compound & symmetry & system & method & remark & result \\
\hline
gas-phase ion-pair formation e⁻ + Co(allyl)(CO)3 → Co(CO)3⁺ + allyl⁻ + e⁻ & - & - & ωB97M-V//ωB97X-D3(BJ) & not checked against measurements; far from the other functionals; the double hybrid and the other functionals disagree & 0 K thermochemical threshold energy 8.49 eV \\
polar orthorhombic (Pca21) Hf0.5Zr0.5O2 with Al on 18.8% of the cation sites and compensating vacancies on 4.69% of the O sites & - & stress-free, one quasi-random Hf13Zr13Al6O61 cell, single domain, axis 1 the long one and 3 along the polarization as counted from fluorite & r2SCAN & not checked against measurements & elastic constant C$_{11}$ 292 GPa; elastic constant C$_{22}$ 329 GPa; elastic constant C$_{33}$ 307 GPa; elastic constant C$_{23}$ 102 GPa; elastic constant C$_{13}$ 72 GPa; elastic constant C$_{12}$ 106 GPa \\
gas-phase reaction SnI2 → SnI + I & - & - & a collision-limit estimate on ωB97M-V//PBE0-D3(BJ) & not checked against measurements; spin-orbit coupling is treated only roughly & log10 of the upper limit to the high-pressure-limit rate constant (s⁻¹) at 200 °C -10.7; log10 of the upper limit to the high-pressure-limit rate constant (s⁻¹) at 300 °C -6.1; log10 of the upper limit to the high-pressure-limit rate constant (s⁻¹) at 400 °C -2.9 \\
thiophene adsorbed on bare α-MoO3(010) & - & coverage 0.77 per nm², intact & RPBE-D3//r²SCAN+rVV10 & not checked against measurements; the gap nearly closes, so it's sensitive to the cell and method & adsorption energy (negative if bound) -0.32 eV \\
cubic Ta & Im$\bar{3}$m & freestanding (110) thin film (t = 2.34 nm), 10 atomic layers & PBEsol on rescaled r²SCAN geometries & - & density of states at the Fermi level 1.31 states/(eV atom) \\
clean (110) surface of RuAl & - & surface Ru atom (bonded to 6 Al and 4 Ru, and to O of the adsorbate; level with the adsorbate-free surface's top heavy atom) beside reacted SiMe3(OMe) (split into C3H9OSi (on Al and Ru) and CH3 (on Al and Ru)), coverage 1.00 per nm² & r²SCAN ΔSCF on r²SCAN+rVV10 geometries & its lab check passed, but had no case like this; its calibration, in a metal, may not carry over; other products may be lower & Ru 3d5/2 core-level binding energy (CLBE, Fermi-level reference, aligned to one measured peak) 278.62 eV \\
clean Cu(100) single-crystal surface & - & ordered monolayer of the thiol C12H10S (R-SH → RS* + ½ H2, R = biphenyl-4-yl), 3.94 molecules per nm², 2 per cell & rev-vdW-DF2 & without the metal adatoms that real thiolates bind & avg. no. of bonds to substrate 4 per molecule; mean d(S_mol–Cu_surf) 2.36 angstrom \\
(Al_Hf, V_O) defect pair at the 180° domain wall parallel to (010) in the polar orthorhombic Pca2₁ phase of Hf$_{0.5}$Zr$_{0.5}$O$_2$ & - & with the tetragonal pattern reversed and the polar layers in register, which is locally Pbca, cations ordered in planes that alternate along c, charge +1, defect at (0, 0, 0) and (0.25, -0.25, 0.25) of the non-polar parent's cell, 3-fold O site, one defect per 53 Å² of wall, wall moving with oxygen crossing the cation plane & HSE06 on r²SCAN+rVV10 geometries & not checked against measurements; a lower path may be missing; uncorrected for its images' field, which can attract the wall & energy barrier for the domain wall to step through the defect in the easier direction 0.874 eV; energy barrier for the DW to step through the point defect, hard direction of motion 1.031 eV; E$_a$ for domain-wall motion past the defect (overall, easy direction) 1.136 eV; overall activation energy for the domain wall to cross the defect, harder direction 1.136 eV \\
HfF4 adsorbed on bare Co(0001) & - & coverage 1.19 per nm², intact & r²SCAN+rVV10 & this method missed its lab check & adsorption energy (negative if bound) -0.91 eV \\
Ge:B (Fd-3m, [B] = 6.8×10²⁰ cm⁻³, 1.56% of Ge sites) & - & periodic array of neutral dopants, at the undoped r2SCAN lattice, no spin-orbit coupling, conduction band edge taken at L & r2SCAN & the same calculation in HSE06 missed its lab check & shift of the absorption edge to higher energy 0.604 eV; hole optical mass 0.291 m₀; plasma energy E$_p$ without background dielectric screening 1.80 eV \\
a-In–Ga–Zn–O with cation ratio In:Ga:Zn = 1:1:4 & - & O atom (bonded to 2 Ga and 1 Zn; 2.61 Å from the defect) at interstitial H (charge -1; as H on metal; nearest metals Ga at 1.6 Å, Zn at 2.6 Å, Zn at 2.9 Å, Zn at 3.0 Å and Zn at 3.0 Å) & r2SCAN & not checked against measurements; a learned potential made the glass; usually not the lowest form at this charge; without the cell's charged background, about 0.2 eV higher per unit of positive charge; with the core hole its sign may differ & initial-state contribution to the O 1s binding energy shift from the average over O atoms in the defect-free film 0.14 eV; O 1s binding energy shift in the initial-state approximation, relative to the same atom without the defect -0.09 eV \\
MoCl$_4$···N$_2$H$_4$ precursor complex on the gas-phase protolysis pathway to Mo(NH$_2$NH)Cl$_3$ + HCl & - & triplet & ωB97M-V//ωB97X-D3(BJ) & not checked against measurements & H$_{rel}$ (298 K, separated reactants as zero) -118.3 kJ/mol \\
Ti segregated to the coincidence interface between Ru(0001) and N-terminated wurtzite AlN(000$\bar{1}$) & - & one solute atom per 0.76 nm², matched at 4:3 surface cells, rotated by 30°, AlN strained by 0.5% and 0.5% & PBEsol & the same calculation in r2SCAN missed its lab check; an idealized interface, with no sites tried inside the AlN; includes a transfer of charge that parted faces wouldn't have & effect of solute on work of separation, per solute atom, Rice-Wang (positive = cohesion-enhancing, negative = embrittling), AlN-side fracture surface carrying the solute -3.48 eV \\
a-InGaZnO$_4$ obtained at a quenching rate of 270 K ps⁻¹ & - & O atom (bonded to 2 In, 1 Ga and 1 Zn; 3.47 Å from the defect) at an O vacancy holding one H (charge +1; as H on metal; the missing O was bonded to 2 In and 2 Ga; nearest metals Ga at 1.9 Å, In at 2.2 Å, Ga at 2.6 Å, In at 2.8 Å and In at 3.5 Å) & LAK on r²SCAN geometries & such values missed their lab check; a learned potential made the glass & ¹⁷O QCC (C_Q) -2.62 MHz \\
amorphous In-Zn oxide (In:Zn = 1:3) & - & In atom (bonded to 4 O; to 6 O without the defect; 2.65 Å from the defect) at an O vacancy (charge +2; the missing O was bonded to 2 In and 2 Zn; nearest metals In at 2.1 Å, Zn at 2.6 Å, Zn at 2.6 Å, In at 2.7 Å and Zn at 3.2 Å) & r2SCAN & such values missed their lab check, which had only other elements; a learned potential made the glass; includes a lasting rearrangement of the glass & C_Q (e²qQ/h) of ¹¹⁵In 134 MHz; quadrupole asymmetry parameter η 0.27 \\
non-crystalline HfO$_2$ with 6.7 surface OH groups per square nanometer & - & tetrakis(tert-butoxo)hafnium adsorbed on a full inhibitor layer of butanethiol (bound by BuSH + OH* → C4H9S* + H2O; 3.3 per nm²), 1.19 nm² cell, gas at 10 Pa & transition-state theory on ωB97M-V//r²SCAN+rVV10 & not checked against measurements; crowded by its periodic images; one patch of a glass that a learned potential made; with estimated vibrations & log₁₀ of the equilibrium fractional surface coverage of the undissociated molecule at 250 °C, reactions excluded -5.7 \\
an isolated pair of neutral Ar and Rb atoms & - & lowest electronic state found, relative to the separate atoms & scalar-relativistic ωB97M-V & not checked against measurements & interaction potential at an internuclear distance of 3 Å 0.194 eV; interaction potential at an internuclear distance of 3.25 Å 0.096 eV; interaction potential at an internuclear distance of 3.5 Å 0.056 eV \\
Ir(C2H4)2Cp adsorbed on Ir(211) & - & - & RPBE//rev-vdW-DF2 & the same calculation in rev-vdW-DF2 missed its lab check on binding energies; some starts fell apart, so it may be short-lived & harmonic ΔG$_{ads}$ at 200 °C, 10 Pa 0.59 eV; harmonic ΔG$_{ads}$ at 300 °C, 10 Pa 0.93 eV; harmonic ΔG$_{ads}$ at 400 °C, 10 Pa 1.26 eV \\
hexagonal LuPdAl & P$\bar{6}$2m & r2SCAN structure & HSE06 & - & ρ₀λ product along a (constant mean free path approximation) 17.6 ×10⁻¹⁶ Ω m²; (ρ₀λ)_c, constant mean free path 7.71 ×10⁻¹⁶ Ω m²; ρλ (constant λ, from direction-averaged σ) 12.3 ×10⁻¹⁶ Ω m² \\
m-ZrO$_2$ (010) slab in vacuum (P21/c, 6 cation layers) & - & with 1 × (O replaced by NH) on each face per 27 Å² cell & one-shot HSE06 on r²SCAN+rVV10 orbitals and geometries & not checked against measurements; sensitive to the arrangement of H; the k-mesh can miss a band edge & mean ionization potential (IP) of the top and bottom surfaces 6.95 eV; electron affinity χ (two-surface average) 2.57 eV; calculated energy gap (counting any surface states) 4.38 eV \\
GaAs(100)-(2×2), ending in As dimers with one H each & - & surface As atom (bonded to 2 Ga and As; level with the surface's top heavy atom; one of 4 alike) & r²SCAN ΔSCF on r²SCAN+rVV10 geometries & its lab check passed, but had no case like this & As 3d5/2 chemical shift referenced to the substrate's own As 3d5/2 line 0.10 eV; As 3d5/2 initial-state shift vs. the substrate line 0.00 eV; final-state term of ΔE$_B$(As 3d5/2) relative to the substrate peak 0.10 eV \\
elementary step SiH$_2$OC(CH$_3$)(CHC(CH$_3$)(O))(ads) → acac(ads) + SiH$_2$(ads) on the Mo(110) surface & - & acac: acetylacetonate & harmonic transition-state theory on RPBE//rev-vdW-DF2 & - & decadic logarithm of the forward rate coefficient in s⁻¹ at 200 °C 12.8; decadic logarithm of the forward rate coefficient in s⁻¹ at 300 °C 12.9; decadic logarithm of the forward rate coefficient in s⁻¹ at 400 °C 12.9; log10 of the reverse rate constant in s⁻¹ at 300 °C, per site at unit coverages 5.0 \\
gas-phase dissociative ionization e⁻ + BCl(OEt) → B(OEt) + Cl⁺ + 2 e⁻ & - & - & r²SCAN-D4//ωB97X-D3(BJ) & not checked against measurements & 0 K thermochemical threshold energy 16.57 eV \\
orthorhombic TiSi & Pnma & Si vacancy (V$_{\mathrm{Si}}$) & r²SCAN + dilute-defect thermodynamics & this method missed its lab check on diffusion in compounds; uses lower magnetic states in which it wasn't relaxed & effective formation energy at 300 °C in the stoichiometric crystal 2.31 eV; E$_f$^eff (300 °C, 0.2 at.% excess Si) 4.16 eV; E$_f$^eff (300 °C, 0.2 at.% excess Ti) 0.63 eV \\
Ni_4 on the (101) face of α-cristobalite SiO$_2$, single silanol number 4.9 OH/nm² & - & lowest flat-lying form & r²SCAN+rVV10 & the flat form isn't level & minimum Ni-Ni interatomic distance in the cluster 2.17 angstrom; distance to the nearest surface O atom 2.03 angstrom; cluster charge by Bader (QTAIM) partitioning 0.11 e; Hirshfeld net spin population N↑ − N↓ of the cluster 4.0 μ_B; adhesion energy relative to the free cluster frozen in its supported geometry (positive = bound) 2.09 eV \\
otherwise clean Si(001)-2×1 with one Sb atom in the nearest like top site not bonded to the site & - & reaction H* + H* → H2(g) (recombinative desorption) at neighbouring atoms of two dimers in one row (Si-H and Si-H), 2.36 nm² cell & r²SCAN+rVV10 & not checked against measurements; a bare dimer is flat rather than buckled in some state; includes a rearrangement after desorption & product desorption energy -0.13 eV \\
amorphous TiO2 with 4.1 OH per nm² & - & RuO4 adsorbed, 1.46 nm² cell & ωB97M-V//r²SCAN+rVV10 & not checked against measurements; one patch of a glass that a learned potential made & molecular ΔE$_{ads}$ (negative for binding) -0.59 eV \\
gas-phase reaction Pt(CH3)2(cod) → Pt(cyclo[CH2CH2CHCHCH2CHCHCH])(CH3) + CH4 & - & cod: 1,5-cyclooctadiene & transition-state theory on PBE0-D3(BJ) with Lindemann falloff & the same calculation in ωB97M-V missed its lab check on main-group rates; a bond opens before this saddle, over an unknown barrier & upper bound on the rate constant as log10(k/s⁻¹), 300 °C, 100 Pa N$_2$ -6.2 \\
wurtzite GaN & P63mc & Ge on Ga's site next to a vacancy of Ga, charge -1, spin 1/2, about Cs symmetry, nucleus: Ga with 4 N at 1.92 to 1.97 Å, 1.92 Å from the atom with the most spin & HSE06 & the isotropic part lacks core polarization & isotropic hf interaction constant a of ⁶⁹Ga -98.1 MHz; ⁶⁹Ga anisotropic hyperfine parameter b (A∥ = a + 2b) 1.06 MHz \\
dissociative electron capture by Au(NH$_3$) in the gas phase to form Au⁻ and NH$_3$ & - & - & PBE0-D3(BJ)//ωB97X-D3(BJ) & not checked against measurements & 0 K thermochemical threshold energy -1.52 eV \\
cubic Sc$_2$O$_3$ & - & diffusion of Sc-site B via Sc vacancies, path: the lowest for long-range travel, charge -3 & r2SCAN & a rival form or path lies close; not checked against measurements & migration energy E$_m$ at ΔV/V$_0$ = -1.5% (hydrostatic) 2.716 eV; migration energy E$_m$ at ΔV/V$_0$ = +1.5% (hydrostatic) 2.743 eV; diffusion barrier with -2% equibiaxial strain applied in the (001) plane (most favourable orientation) 2.416 eV; diffusion barrier with +2% equibiaxial strain applied in the (001) plane (most favourable orientation) 2.485 eV; activation energy for migration in the most favorable orientation, uniaxially stressed along [110] to -1% strain 2.690 eV; activation energy for migration in the most favorable orientation, uniaxially stressed along [110] to +1% strain 2.705 eV \\
pair of neutral Zn and As atoms in vacuum & - & lowest electronic state found & scalar-relativistic r²SCAN & - & energy of the HOMO with the atoms 2 Å apart -4.75 eV; energy of the HOMO with the atoms 2.2 Å apart -4.62 eV; energy of the HOMO with the atoms 2.4 Å apart -4.79 eV \\